Computed values

According to perturbation theory (r2SCAN), Sn₃As₃P [#199] (temperature: 900, bands: hse06, carriers: holes, doping: 19) has an ε∞ (AMSET input) of 14.3.

At the perturbation theory (r2SCAN) level, Sr₃SnI₂ [#70] shows an ε∞ (AMSET input) of 7.8.

According to perturbation theory (r2SCAN), HgZnGeTe₄ [#82] (temperature: 600, bands: hse06, carriers: electrons, doping: 19) has an ε∞ (AMSET input) of 11.7.

According to perturbation theory (r2SCAN), AgScSe₂ [#227] (temperature: 300, bands: hse06, carriers: holes, doping: 19) has an ε∞ (AMSET input) of 9.4.